We ran r2SCAN+rVV10 on a shorted capacitor of polar (Pca21) Hf0.5Zr0.5O2 (001) between O-ended RuO2(100) electrodes (8 cation planes thick, ordered alloy, rutile RuO2 strained to fit the film, abrupt single-domain model, polarization counted from cubic fluorite, with 1/2 O removed and 1/2 N added for each outermost cation at its top interface, polarized toward the top interface) (remark: not checked against measurements; an electrode reconstructed; the film became distorted at an interface) and found that its through-thickness electric field in the film (positive along P, negative against it) is -10.6 MV/cm. When a shorted capacitor of wurtzite Al0.67Sc0.33N (0001) between Ru(0001) electrodes (10 cation planes thick, ordered alloy with zigzag chains of the rarer cation, hcp Ru strained to fit the film, abrupt single-domain model) is calculated with PBEsol on r2SCAN+rVV10 geometries (remark: not checked against measurements), the through-thickness electric field in the film (positive along P, negative against it) is 1.4 MV/cm. We ran LDA on r2SCAN+rVV10 geometries on a shorted FeCAP made of (001)-oriented Pca21 Hf0.5Zr0.5O2 and (111)-oriented, nitrogen-terminated TiN electrodes (cation-ordered alloy, 8 cation planes thick, rocksalt TiN coherently strained to the film, sharp interfaces, no domain walls, P with respect to cubic fluorite, hydrogen excess of 1/2 per outermost cation at the upper interface, P toward that interface) (remark: not checked against measurements; an electrode reconstructed) and found that its through-thickness electric field in the film (positive along P, negative against it) is 7.0 MV/cm. We ran r2SCAN+rVV10 on a wurtzite Al0.67Sc0.33N(0001) capacitor with short-circuited Mo(110) electrodes (8 cation planes thick, ordered alloy with zigzag chains of the rarer cation, bcc Mo strained to fit the film, abrupt single-domain model, with 1/3 N removed for each outermost cation at its top interface, polarized away from the top interface) (remark: not checked against measurements) and found that its through-thickness electric field in the film (positive along P, negative against it) is 3.5 MV/cm. We ran PBEsol on r2SCAN+rVV10 geometries on a short-circuited W(110)/Hf0.5Zr0.5O2(001)/W(110) capacitor with a polar Pca2_1 film (8 cation planes thick, ordered alloy, bcc W strained to fit the film, abrupt single-domain model, polarization counted from cubic fluorite, with 1/2 O added and 1/2 H added for each outermost cation at its top interface, polarized toward the top interface) (remark: not checked against measurements) and found that its through-thickness electric field in the film (positive along P, negative against it) is 1.0 MV/cm. We ran LDA on r2SCAN+rVV10 geometries on a shorted FeCAP made of (001)-oriented Pca21 Hf0.5Zr0.5O2 and (111)-oriented, tantalum-terminated TaN electrodes (cation-ordered alloy, 8 cation planes thick, rocksalt TaN coherently strained to the film, sharp interfaces, no domain walls, P with respect to cubic fluorite, oxygen excess of 1/2 per outermost cation at the upper interface, P toward that interface) (remark: not checked against measurements; an electrode reconstructed) and found that its through-thickness electric field in the film (positive along P, negative against it) is 0.6 MV/cm. When a short-circuited W(110)/ZrO2(001)/W(110) capacitor with a polar Pca2_1 film (8 cation planes thick, bcc W strained to fit the film, abrupt single-domain model, polarization counted from cubic fluorite, with 1/2 O added for each outermost cation at its top interface, polarized toward the top interface) is calculated with RPBE on r2SCAN+rVV10 geometries (remark: not checked against measurements), the through-thickness electric field in the film (positive along P, negative against it) is -1.4 MV/cm.